DFT results

| crystal | space group | method | remark | electron effective mass [m₀] |
|---|---|---|---|---|
| MgCd4ZnS6 | P3m1 | r2SCAN | - | 0.19 |
| Ba2ZrTiO6 | P4/mmm | PBEsol | doubtful | 0.67 |